{"compound": "SnGe", "space_group": "P21/m", "method": "DFT-PBE", "DOS within ~0.4 eV of EF [states/eV per atom]": 0.110}
{"compound": "titanium molybdenum carbide (TiMoC)", "space_group": "No. 156", "system": "neutral Ti_Mo, simulation box of 27 atoms", "method": "DFT-r2SCAN", "DOS within ~0.4 eV of EF [states/eV per atom]": 0.534}
{"compound": "hafnium zirconium titanium nitride (HfZrTiN3)", "space_group": "No. 156", "system": "vanadium replacing Ti, 1/4 substitution", "method": "DFT-PBE", "DOS within ~0.4 eV of EF [states/eV per atom]": 0.375}
{"compound": "Mo1 Re1 S5 Se1 W1", "system": "free-standing 2D crystal", "method": "DFT-PBEsol", "remark": "doubtful", "DOS within ~0.4 eV of EF [states/eV per atom]": 0.452}
{"compound": "Ge6 Si5 Ta1", "space_group": "No. 115", "system": "neutral Si_Ge (site 1 of 3), simulation box of 24 atoms", "method": "GFN1-xTB (tight binding)", "DOS within ~0.4 eV of EF [states/eV per atom]": 0.517}
{"compound": "C7 Ge1 Si8", "space_group": "No. 6", "method": "DFT-PBE", "DOS within ~0.4 eV of EF [states/eV per atom]": 0.075}
{"compound": "CoNiSi", "space_group": "Pnma", "method": "DFT (LDA)", "DOS within ~0.4 eV of EF [states/eV per atom]": 0.724}
{"compound": "MoAs", "space_group": "I41md", "system": "P substituting for As, under +0.5% of biaxial strain in the (001) plane, 25% P", "method": "WC", "DOS within ~0.4 eV of EF [states/eV per atom]": 0.646}
{"compound": "intermetallic Rh2Bi", "space_group": "No. 225", "system": "Ge_Bi, 1/8 substitution", "method": "DFT-PBEsol", "DOS within ~0.4 eV of EF [states/eV per atom]": 0.592}
{"compound": "Ru2Co3AgAl6", "space_group": "P-3m1", "system": "Cd substituting for Al (next to 3 Ag, 6 Al, 4 Co and 1 Ru), 16.7% Cd", "method": "DFT-PBE", "DOS within ~0.4 eV of EF [states/eV per atom]": 0.595, "spin polarisation near the Fermi level [%]": -11.14, "total magnetic moment per cell [μ_B]": 0.834, "highest spin magnetic moment among all atomic sites [μ_B]": 0.736}
{"compound": "Nb1 S2 Se2 Ta1", "space_group": "No. 156", "method": "DFT (LDA)", "remark": "doubtful", "DOS within ~0.4 eV of EF [states/eV per atom]": 0.673}
{"compound": "C1 Ge3", "space_group": "No. 160", "system": "Al_Ge (next to 3 C), 1/21 substitution", "method": "DFT (LDA)", "DOS within ~0.4 eV of EF [states/eV per atom]": 0.135}
{"compound": "TiTaC2", "space_group": "R-3m", "system": "Mn substituting for Ti, 1 in 7", "method": "DFT-PBE", "DOS within ~0.4 eV of EF [states/eV per atom]": 0.318, "spin polarisation near the Fermi level [%]": 0.08, "total magnetic moment per cell [μ_B]": 2.081, "highest spin magnetic moment among all atomic sites [μ_B]": 2.418}
{"compound": "hafnium titanium silicide (HfTi3Si4)", "space_group": "No. 6", "system": "Sc_Hf, 1/4 substitution", "method": "DFT-r2SCAN", "DOS within ~0.4 eV of EF [states/eV per atom]": 0.360}
{"compound": "molybdenum niobium telluride (MoNbTe4)", "space_group": "No. 187", "method": "rVV10", "DOS within ~0.4 eV of EF [states/eV per atom]": 0.474}
{"compound": "YRu3AlSi", "space_group": "P-6m2", "method": "DFT-r2SCAN", "DOS within ~0.4 eV of EF [states/eV per atom]": 0.863}
{"compound": "VCoSi", "space_group": "Pnma", "method": "BLYP", "DOS within ~0.4 eV of EF [states/eV per atom]": 0.755}
{"compound": "Ge1 Ir1 Pt1 Si1", "space_group": "No. 26", "system": "neutral N_i, simulation box of 32 atoms", "method": "optB88-vdW", "DOS within ~0.4 eV of EF [states/eV per atom]": 0.203}
{"compound": "As1 Ga5 N2 P2", "space_group": "No. 8", "method": "DFT-r2SCAN", "DOS within ~0.4 eV of EF [states/eV per atom]": 0.051}
{"compound": "Hf2TiCN2", "space_group": "P3m1", "method": "r2SCAN+rVV10", "DOS within ~0.4 eV of EF [states/eV per atom]": 0.289}
{"compound": "Ge1 Pt4 Si3", "space_group": "No. 6", "system": "Sb_Si (site 2 of 3), 1/12 substitution", "method": "DFT-PBE", "DOS within ~0.4 eV of EF [states/eV per atom]": 0.285}
{"compound": "Hf2Zr3N5", "space_group": "Immm", "method": "DFT-r2SCAN", "DOS within ~0.4 eV of EF [states/eV per atom]": 0.290}
{"compound": "Zn4ZrP2As2", "space_group": "P4/mmm", "system": "neutral As vacancy (4-fold site), 36-atom cell", "method": "DFT-PBEsol", "DOS within ~0.4 eV of EF [states/eV per atom]": 0.262}
{"compound": "cubic Laves phase Au2Bi", "system": "Cd_Au, 6.25% Cd doping", "method": "DFT (LDA)", "DOS within ~0.4 eV of EF [states/eV per atom]": 0.266}
{"compound": "α-Ti", "space_group": "No. 194", "system": "neutral V_Ti, simulation box of 36 atoms", "method": "DFT-PBE", "DOS within ~0.4 eV of EF [states/eV per atom]": 1.293}
{"compound": "hafnium tantalum carbide (HfTa2C3)", "space_group": "No. 71", "method": "AM05", "DOS within ~0.4 eV of EF [states/eV per atom]": 0.264}
{"compound": "β-tin Si", "space_group": "I41/amd", "system": "Sb substituting for Si, 1 in 48", "method": "DFT-PBE", "DOS within ~0.4 eV of EF [states/eV per atom]": 0.374}
{"compound": "Bi2 Ga1 Sb1 Te6", "space_group": "No. 8", "method": "PBEsol+D3", "DOS within ~0.4 eV of EF [states/eV per atom]": 0.347}
{"compound": "niobium tungsten sulfide (NbWS4)", "space_group": "No. 187", "method": "PBE+D3(BJ)", "DOS within ~0.4 eV of EF [states/eV per atom]": 0.362}
{"compound": "intermetallic Co3NiFe8", "space_group": "No. 221", "method": "AM05", "DOS within ~0.4 eV of EF [states/eV per atom]": 0.916, "spin polarisation near the Fermi level [%]": -54.59, "highest spin magnetic moment among all atomic sites [μ_B]": 2.674}
{"compound": "magnesium indium antimonide (Mg4InSb)", "space_group": "No. 166", "system": "neutral Sb_In, simulation box of 24 atoms", "method": "DFT-PBEsol", "DOS within ~0.4 eV of EF [states/eV per atom]": 0.283}
{"compound": "ScNbGa2Sb2", "space_group": "Pm", "method": "DFT-r2SCAN", "DOS within ~0.4 eV of EF [states/eV per atom]": 0.359}